Q: What does DFT-PBEsol give for Ta2O5 [Pmmn] (-1.5% biaxial strain in the (010) plane, other dimensions held)?
A: The calculated bandgap energy is 2.04 eV.
In the lab, unstrained Ta2O5 (phase not stated) shows a band gap of 3.9 eV.

Task: estimate the DFT-r2SCAN result for Sn3Bi2 [P-3m1].
Answer: calculated bandgap energy 0.00 eV

Task: estimate the DFT-r2SCAN result for Zn3AlPAs2 [P-6m2].
Answer: calculated bandgap energy 0.00 eV

Task: estimate the DFT-HSE06 result for Sr2TiSnO6 [I4/m] (ε_[001] = +1.6%, uniaxial) (remark: doubtful: the step to a band edge, which was taken from another method's bands, may not hold here).
Answer: calculated bandgap energy 4.64 eV

Task: estimate the DFT-r2SCAN result for vacancy-ordered double perovskite Cs2SnI6 (ε_[001] = +2%, uniaxial).
Answer: calculated bandgap energy 0.41 eV

Task: estimate the DFT-PBE result for MnZn4S5 [P3m1].
Answer: calculated bandgap energy 0.40 eV

Task: estimate the revPBE result for a 2D slab of SnSSe (ε_biax = +2% in plane).
Answer: calculated bandgap energy 1.16 eV

Task: estimate the DFT (LDA) result for SnSi2Ge3 [I-4m2].
Answer: calculated bandgap energy 0.00 eV